[PBEsol at r2SCAN's lattice] bixbyite yttrium(III) oxide, Al_Y–O_i complex, defect charge +2, C1 point symmetry: mean distance from O to 2 O neighbours (for the defect's O) = 1.458 Å, mean distance from Al to 3 O neighbours (for the defect's Al) = 1.872 Å